{"compound": "CrCmPoO6", "space_group": "No. 163", "method": "DFT-r2SCAN", "number of 3d electrons per chromium atom in filled states": 4.0, "DOS-weighted average of E − E_VBM over occupied Cr 3d states [eV]": -2.47, "Cm 6d orbital occupancy per atom": 1.0, "centre of the filled Cm 6d band with respect to the valence band maximum [eV]": -4.03, "Cm 5f orbital occupancy per atom": 7.1, "centre of the filled Cm 5f band with respect to the valence band maximum [eV]": -1.62}